Calculated properties

Formula  Symmetry  Case  Functional  Remark  Result
sapphire (Al2O3)  -  Mg replacing Al paired with Cl replacing O, charge +1, spin 1/2, about C1 symmetry, nucleus: Cl with 3 Al at 2.13 to 2.26 Å and 1 Mg at 2.32 Å, part of the defect, 2.75 Å from the atom with the most spin  PBEsol on HSE06 geometries  this charge is never the stable one  eQV_zz/h for ³⁵Cl 14.6 MHz; atomic spin population (Voronoi partitioning) 0.008 electrons
bare β-Ga2O3(010)  -  ordered monolayer of the carboxylic acid C9H18O2 (R-COOH → RCOO* + H*, R = octyl, H* on a surface anion), 4.37 molecules per nm², 3 per cell  optB88-vdW on rev-vdW-DF2 geometries  not checked against measurements; the uncoated surface has a lower, rebuilt form  ΔE_rxn per molecule (vs uncoated surface + gas, negative if favourable) -3.31 eV
α-quartz SiO2  -  oxygen divacancy, net spin 1 μB at charge +1 and 0 μB at charge 0, in a metastable form at charge +1  DFT-HSE06  one charge is never the lowest (negative U)  (1+/0) donor level above the valence band 1.58 eV; donor ionization energy (1+/0) 6.24 eV
reactant complex of the gas-phase ligand exchange TiCpCl3 + AlH3 → TiHCl3 + AlH2Cp  -  singlet  r2SCAN-D4//ωB97X-D3(BJ)  not checked against measurements  enthalpy minus the summed enthalpies of the isolated reactants, all at 298 K -92.2 kJ/mol
Si nitride Si-N scission by HF (Si(OH)3-NH2 cluster, aqueous phase)  -  no further explicit waters, etchant at 1 mol/L, associative path  ωB97M-V/C-PCM//B3LYP-D4  this method missed its lab check; the change with temperature is unreliable; ωB97M-V's Si-N barriers are far below those from measured etch rates  lg(k/s⁻¹) per bond from Eyring theory at 80 °C and c(etchant) = 1 mol/L 8.9
SiHCl3(ads) → SiHCl2(ads) + Cl(ads) on iPr-dad-precovered (0.6 nm⁻²) Ni/Si-terminated NiSi(111)  -  1.54 nm² cell, iPr-dad: 1,4-diisopropyl-1,4-diazabutadiene  r2SCAN+rVV10//rev-vdW-DF2  not checked against measurements  reaction energy E_rxn, non-interacting separate adsorbates -1.70 eV
ordered Hf0.5Zr0.5O2  #7  F replacing O paired with C replacing O, polar orthorhombic phase, Hf and Zr in alternate (001) planes, charge 0, spin 1/2, on the O site with 1 Hf and 2 Zr at a mean 2.11 Å and the O site with 2 Hf and 2 Zr at a mean 2.19 Å, about C1 symmetry, nucleus: Zr with 6 O at 2.04 to 2.32 Å and 1 C at 2.22 Å, 2.22 Å from the atom with the most spin  r2SCAN on HSE06 geometries  this charge is never the stable one; the isotropic part lacks core polarization; in a test radical the isotropic part was over 25% off the all-electron value  anisotropic component (A∥ − A_iso)/2 of the ⁹¹Zr hyperfine tensor -7.73 MHz
A-La2O3  -  native O interstitial paired with Zr replacing La, charge 0, spin 1/2, about Cs symmetry, nucleus: La with 7 O at 2.28 to 2.78 Å, 5.51 Å from the atom with the most spin  r2SCAN on HSE06 geometries  this charge is never the stable one; the isotropic part lacks core polarization  isotropic part of the ¹³⁹La hyperfine tensor 6.52 MHz; axial component T of the ¹³⁹La A-tensor (A∥ = a_iso + 2T) 0.81 MHz
stibnite Sb2S3  -  Cr replacing Sb, on the 4c site with 5 S neighbours at a mean 2.70 Å  DFT-HSE06  less sure for a partly filled d or f shell; this method missed its lab check  acceptor ionization energy (0/1-) 1.08 eV; (0/1-) acceptor level below the conduction band 0.75 eV; (1-/2-) double acceptor level above the valence band 1.33 eV; (1-/2-) double acceptor level below the conduction band 0.51 eV
(2×1)-reconstructed Si0.5Ge0.5(100) surface with every dimer atom capped by a single Cl  -  recoil ejection of SiCl from the surface, kick 25° from the outward normal at a random open azimuth to the group SiCl as a whole, which has 3 Si-Ge bonds to the surface and whose Si lies 2.03 Å below the highest atom, 1.22 nm² cell at 0 K, one trajectory after a recoil of 7.851 eV  r2SCAN molecular dynamics  -  m(SiCl) within the atomic spheres at t = 135.42 fs 0.15 Bohr magnetons; m(SiCl) within the atomic spheres at t = 165.8 fs 0.18 Bohr magnetons; m(SiCl) within the atomic spheres at t = 200.35 fs 0.22 Bohr magnetons; m(SiCl) within the atomic spheres at t = 235.75 fs 0.27 Bohr magnetons
O interstitial near the m-HfO2(001)/a-SiO2 interface  -  2.1 Å into the monoclinic HfO2 from interface 1, bonded to 1 O at charge +2, bonded to 1 Hf + 2 Si at charge -2, Fermi level at the VBM of monoclinic HfO2, against O2 molecules  DFT-r2SCAN  one site in one model; includes a wider rearrangement of the stack; the defect moves or rebonds away from this site; its depth differs with its charge; not checked against measurements  formation energy, charge state +2 -1.32 eV
amorphous oxide with a metal composition of In:Ga:Zn = 5:1:3  -  O atom (bonded to 4 In; 3.23 Å from the defect) at interstitial H (charge +1; as a hydroxyl; nearest metals In at 2.5 Å, Ga at 2.5 Å, Zn at 2.9 Å, In at 2.9 Å and In at 3.1 Å)  DFT-r2SCAN  not checked against measurements; a learned potential made the glass; includes a lasting rearrangement of the glass; without the cell's charged background, about 0.2 eV higher per unit of positive charge; with the core hole its sign may differ  O 1s XPS binding energy shift (initial-state approximation) referenced to the mean of all O sites in the defect-free film 0.39 eV; initial-state ΔBE(O 1s) vs. the same atom without the defect 0.16 eV
interstitial B at the coincidence interface of tetragonal MoSi2(110) with Ta-terminated WC-type TaN(0001)  -  one solute atom per 0.71 nm², matched at 4:9 surface cells, rotated by 0.1°, TaN strained by 2.8% and 2.5%  DFT-PBEsol  not checked against measurements; an idealized interface, with no sites tried inside the TaN  lowest segregation energy relative to an interstitial site in bulk MoSi2 (negative = favored) -1.80 eV
wurtzite ZnO  P63mc  Ru on Zn's site, charge 0, spin 2, about Cs symmetry, nucleus: O with 3 Zn at 1.95 to 1.98 Å and 1 Ru at 2.08 Å, 2.08 Å from the atom with the most spin, mean of 2 alike  DFT-HSE06  -  isotropic ¹⁷O hyperfine constant A_iso -12.7 MHz; anisotropic part b of the ¹⁷O hyperfine interaction (A∥ = a_iso + 2b) -1.05 MHz; ¹⁷O quadrupole coupling constant 0.73 MHz; η 0.49; atomic spin population (Voronoi partitioning) 0.177 electrons; l = 0 projected spin population in the atom's PAW sphere 0.006 electrons
transition state of the gas-phase oxygen transfer NbHCp2 + N2O → NbH(O)Cp2 + N2  -  singlet path  ωB97X-D3(BJ)  -  N-O distance (breaking bond) 1.75 angstrom; Mayer bond order of the scissile nitrogen–oxygen bond 0.54; d(Nb–O) of the forming bond 1.94 angstrom; Mayer bond order of the developing niobium–oxygen bond 1.25
molybdenite (MoS2)  #194  Nb replacing Mo paired with N replacing S, 2H polytype, at the measured lattice, charge 0, atom: Nb with 1 N at 2.02 Å and 5 S at 2.46 to 2.49 Å, part of the defect  PBEsol ΔSCF on r2SCAN geometries  such values missed their lab check, which had only other elements  Nb 3d core-level shift with respect to Nb_Mo in the -1 charge state 0.40 eV
Si-I  -  O at an interstitial site paired with F at an interstitial site, net spin 1 μB at charge 0 and 0 μB at charge -1, in a metastable form at charge -1  DFT-r2SCAN  one charge is never the lowest (negative U); one charge would lose its carrier to a band; such barriers missed their lab check, and real ones can be far lower  classical electron-capture energy barrier from the crossing of the configuration-coordinate curves, initial charge 0 0.14 eV; activation barrier for capture of an electron at charge 0, Marcus model 0.15 eV; ΔEb for h⁺ capture (Marcus), initial charge state -1 1.69 eV
w-InN  -  As replacing N, neutral, 1e20 defects/cm³, averaged over directions  r2SCAN + T-matrix and Boltzmann transport  this method missed its lab check  loss of lattice thermal conductivity (LTC) at 300 K 52 %; added lattice thermal resistivity Δ(1/κL) at 300 K 9.1 m K/kW
non-crystalline HfO2 carrying 6.7 OH per nm² of surface  -  S atom (in a molecule with no bond to the surface; bonded to 3 O and C) of intact adsorbed MeSO3H, coverage 0.84 per nm²  r2SCAN on r2SCAN+rVV10 geometries  one small patch, and a learned potential made the glass; at best metastable, as a reacted form is lower  Q_Bader of S (ground state) 3.18 e; Q_Bader of S (final state, incl. core-hole charge) 2.35 e; adsorbate Bader electron gain in the core-hole state (overstates charge transfer) 0.12
near-interface V_W in a-HfO2/1L WSe2  -  3.2 Å into the monolayer WSe2 from interface 2, at a site bonded to 6 Se  HSE06+D3(BJ)  one site in one model  total spin magnetization in charge state +1 1 Bohr magnetons; shortest Se–Se internuclear distance across the vacancy with defect charge q = +1 3.09 angstrom; largest atomic Hirshfeld spin population, on Se, charge state +1 0.53 Bohr magnetons
NaCl  #225  in tension along [100], other stresses relaxed  DFT-r2SCAN  past the first instability in r2SCAN  transverse strain perpendicular to the loading direction and to [010] at 10.6% tensile strain -1.3 %; transverse strain perpendicular to the loading direction and to [010] at 11.2% tensile strain -1.4 %; transverse strain perpendicular to the loading direction and to [010] at 11.9% tensile strain -1.5 %; transverse strain perpendicular to the loading direction and to [010] at 12.5% tensile strain -1.5 %; transverse strain perpendicular to the loading direction and to [010] at 13.1% tensile strain -1.6 %; transverse strain perpendicular to the loading direction and to [010] at 13.8% tensile strain -1.6 %
acac ligand detachment from Ru(acac)3* to give Ru(acac)2* + acac* on Ru(0001) with Si preadsorbed at 12.6 × 10¹⁴ atoms/cm²  -  1.59 nm² cell, acac: acetylacetonate  harmonic transition-state theory on RPBE//rev-vdW-DF2  the layer has a lower arrangement that the search missed; the search may have missed a lower arrangement of the layer; the path may rise further; only an estimate, as no saddle converged; may be too fast, as any rise to the separated fragments isn't counted  log10 of the probability of reaction per surface impingement from the gas at 300 °C -26.6
alpha-CaF2  -  O replacing F, net spin 0 μB at charge +1 and 1 μB at charge 0  DFT-r2SCAN  such energies were too low in their lab check  vertical luminescence energy for conduction-band electron capture, initial defect charge +1 1.88 eV; vertical hole photoionization energy of the defect in charge state +1 6.15 eV
Rh(111) (clean surface)  -  surface Rh atom (bonded to 9 Rh, and to C of the adsorbate; level with the adsorbate-free surface's top heavy atom; one of 3 alike) beside intact adsorbed CH3, coverage 1.01 per nm²  PBEsol ΔSCF on r2SCAN+rVV10 geometries  -  Rh 3d5/2 core-level binding energy relative to EF (calibrated against one experimental peak) 306.94 eV; Rh 3d5/2 BE shift from the substrate signal -0.27 eV